r²SCAN+rVV10 predicts that CdCaSeS (space group P3m1) has a density of 3.93 g/cm³, an energy above competing phases of 166 meV/atom and a cohesive energy of 3.77 eV/atom.
r²SCAN gives Ga2Nb3 (space group P4/mbm) a density of 8.30 g/cm³, an energy above competing phases of -34 meV/atom, a cohesive energy of 5.44 eV/atom and a states at Fermi level of 0.37 per eV per atom.
r²SCAN gives KBa2LaF8 (space group I4/mmm) a formation energy of -4.11 eV per atom.
r²SCAN+U, with HSE06's ε∞ predicts that VSnO4 (space group Cmmm) has a highest vibration at Γ, with the longitudinal shift of 854 cm⁻¹ and a largest principal refractive index of 2.43.
r²SCAN gives the (010) face of GaBeCuSe3 (space group Cc) a surface energy of 0.47 J/m².
r²SCAN predicts that Co5FeSc2B2 (space group P4/mbm) has a largest atomic moment of 3.10 μB, a magnetisation of 0.52 T, a size of the spin polarisation at Fermi level of 28 % and a lead of parallel spins over the best other order of 14 meV per magnetic atom.
GGA-PBEsol predicts that Pd2MgSb (space group Fm-3m) has a magnetic moment of 0.00 μB per atom.
r²SCAN+rVV10, from the Fermi surface gives Zr3Te2 (space group I4/mmm) a mean plasma frequency of 2.98 eV.
r²SCAN gives Ag3Ca5 (space group I4/mcm) a formation energy of -0.26 eV per atom.
r²SCAN+rVV10 gives ordered Mg0.8Zn0.2Se (space group Cmc2_1) (temperature: 300) a lattice thermal conductivity in its best direction at 300 K by the Boltzmann equation in r2SCAN of 13.00 W/(m K), a mean lattice thermal conductivity with one isotope of each element at 300 K by the Boltzmann equation in r2SCAN of 11.88 W/(m K), a share of the heat-carrying phonons' scattering that is by four-phonon collisions at 300 K by the Boltzmann equation in r2SCAN of 15.2 %, a free path beyond which half of the heat is carried at 300 K by the Boltzmann equation in r2SCAN of 105.2 nm, a lattice thermal conductivity along a at 300 K by the Boltzmann equation in r2SCAN of 9.86 W/(m K) and a lattice thermal conductivity along b at 300 K by the Boltzmann equation in r2SCAN of 11.07 W/(m K).
r²SCAN gives the (211) surface of Ni3Si (space group Pm-3m) (no spin) a surface energy of 2.45 J/m².
r²SCAN+rVV10 predicts that the (010) face of digallium tritelluride (space group Cc) has a surface energy of 0.43 J/m².
r²SCAN+rVV10 gives Li3AgGe (space group R3m) a density of 4.40 g/cm³, an energy above competing phases of 22 meV/atom, a cohesive energy of 2.71 eV/atom and a states at Fermi level of 0.22 per eV per atom.
HSE06 gives schafarzikite-type zinc antimonite a calculated band gap of 3.63 eV.
r²SCAN+rVV10 gives InZnAsTe (space group R3m) a shear modulus of 26 GPa and a Young's modulus of 67 GPa.
r²SCAN gives the (103) face of Al4PdTi3 (space group P4/mmm) a work function of 4.36 eV.
r²SCAN+rVV10 gives wurtz-stannite HgCu2SiS4 a formation energy of -0.50 eV per atom.
r²SCAN predicts that the (001) face of TlEr3S (space group Pnma) has a surface energy of 1.15 J/m².
HSE06 predicts that OsKO3 (space group Pm-3m) has a calculated band gap of 1.73 eV.
r²SCAN gives SnZnTl2Te4 (space group I-42m) a formation energy of -0.39 eV per atom.
r²SCAN with independent particles and HSE06's gap predicts that calcite-type aluminium orthoborate has a Abbe number of 93.5, a spread of the onset of absorption between polarisations of 0.11 eV, an electronic permittivity by independent particles of 2.92, a limiting solar efficiency of a film 500 nm thick of 0.0 % and an absorption coefficient at 589 nm of 0.00 per μm.
HSE06 gives CuRb3O2 (space group P4_12_12) a magnetic moment of 0.00 μB per atom.
r²SCAN+rVV10 predicts that the (001) face of BeHg3Se4 (space group I-42m) has an ionization energy of 5.53 eV.
r²SCAN predicts that NiMn3Hf2 (space group R-3m) has a density of 10.39 g/cm³, an energy above competing phases of 13 meV/atom, a cohesive energy of 4.77 eV/atom and a states at Fermi level of 0.66 per eV per atom.